Crystal	System	Theory	Remark	Result
the reaction Ru(chd)(CO)3* → Ru(CO)3* + chd* on Ru(10-15) precovered with 5.9 CO per nm²	1.69 nm² cell, chd: 1,3-cyclohexadiene	harmonic transition-state theory on rev-vdW-DF2	this method missed its lab check on clean surfaces' barriers; the barrier may be far too high, as the path may not begin at the reactant's lowest pose; may be too fast, as any rise to the separated fragments isn't counted; DFT didn't follow the whole path	log10 of the forward rate constant in s⁻¹ (200 °C) 1.6; log10 of the forward rate constant in s⁻¹ (300 °C) 3.9; log10 of the forward rate constant in s⁻¹ (400 °C) 5.4
loss of one H atom from adsorbed CHCOH to the Rh(100) surface, leaving CHCO* and H*	-	harmonic transition-state theory on r2SCAN+rVV10//rev-vdW-DF2	the same calculation in rev-vdW-DF2 missed its lab check on barriers	log10 of the forward rate constant in s⁻¹ (200 °C) 3.5; log10 of the forward rate constant in s⁻¹ (300 °C) 5.3; log10 of the forward rate constant in s⁻¹ (400 °C) 6.5; log10 of the backward rate constant in s⁻¹ (300 °C, per site at unit coverages) 4.1; log10 of the reaction probability per collision from the gas (300 °C) 0.0